Simulation summary

| formula | space group | case | method | remark | energy relative to the P63mc order [meV/atom] |
|---|---|---|---|---|---|
| trigonal Zn2SSe | P3m1 | P3m1 ordering, 25% unlike pairs | PBE+D4 | doubtful: it includes the strain energy of another functional's geometry | 0.055 |
| MgZn2O3 | P3m1 | P3m1 order with 33% unlike pairs | PBEsol | - | -0.288 |
| trigonal HgMgSe2 | P3m1 | P3m1 ordering, 25% unlike pairs | PBE | doubtful: it includes the strain energy of another functional's geometry | -7.345 |
| trigonal Ga2AlN3 | P3m1 | P3m1 ordering, 17% unlike pairs | PW91 | doubtful: it includes the strain energy of another functional's geometry | -1.013 |
| trigonal WSeTe | P-3m1 | P-3m1 ordering, 10% unlike pairs | PBE+D3(BJ) | - | 5.172 |
| hexagonal TaSSe | P-6m2 | - | PBE | doubtful: it includes the strain energy of another functional's geometry | 5.244 |
| WAsBr | P-6m2 | - | PBEsol | doubtful: it includes the strain energy of another functional's geometry | 156.9 |
| WSiC2 | P3m1 | P3m1 order with 38% unlike pairs | rev-vdW-DF2 | doubtful: it includes the strain energy of another functional's geometry | -68.97 |
| trigonal TiSiC2 | P3m1 | P3m1 ordering, 25% unlike pairs | PET-OMAD-S (machine-learned potential) | - | -31.99 |
| In3PAs2 | P3m1 | P3m1 order with 33% unlike pairs | PBE | doubtful: it includes the strain energy of another functional's geometry | -0.016 |